Calculations on Li3WO3F3 in R3, No. 146 with PET-OMAD-S (machine-learned potential) yield a bulk modulus of 62 GPa. With SevenNet-0 (machine-learned potential), we obtain for ZnCu2SnTe3Se in Cm a bulk modulus of 46 GPa. With PET-OMat-S (machine-learned potential), we obtain for WCuNi2 in I-4m2, No. 119 a bulk modulus of 220 GPa. Calculations on MgMoAu2 in P4/mmm, No. 123 with GGA-PBEsol yield a bulk modulus of 152 GPa. With MACE-MPA-0 (machine-learned potential), we obtain for Ti2CoIr2CuGa2 in P-4m2, No. 115 a bulk modulus of 197 GPa. With r²SCAN, we obtain for Ga2AlSbAs2 in Cm a bulk modulus of 66 GPa. Calculations on CaSn2Sb in P4/mmm with PET-OMat-S (machine-learned potential) yield a bulk modulus of 43 GPa. Calculations on YAgAs in P-6m2, No. 187 with GGA-PBEsol yield a bulk modulus of 92 GPa. Calculations on Ca2YS3 in P-3m1 with PET-OMat-S (machine-learned potential) yield a bulk modulus of 68 GPa. With SG4, we obtain for BaRhIrAl2 in I-4m2, No. 119 a bulk modulus of 78 GPa. With GAM, we obtain for LiOsF6 in P312, No. 149 a bulk modulus of 28 GPa. With MACE-MPA-0 (machine-learned potential), we obtain for K2NaRhH6 in P-3m1, No. 164 a bulk modulus of 14 GPa.